Computed values

- reaction Ru(hfac)* + H* → Ru* + Hhfac* on Ru(0001), Hhfac: hexafluoroacetylacetone (enol), hfac: hexafluoroacetylacetonate: harmonic transition-state theory on optB88-vdW//rev-vdW-DF2 (remark: the same calculation in rev-vdW-DF2 missed its lab check on barriers; the barrier may be far too high, as the path may not begin at the reactant's lowest pose; an earlier saddle may be higher) log10 of the forward rate constant in s⁻¹ at 200 °C, per site at unit coverages -1.4, log10 of the forward rate constant in s⁻¹ at 300 °C, per site at unit coverages 1.2, log10 of the forward rate constant in s⁻¹ at 400 °C, per site at unit coverages 3.1, base-10 logarithm of the per-site reverse rate constant in s⁻¹ at 300 °C and unit coverages 4.9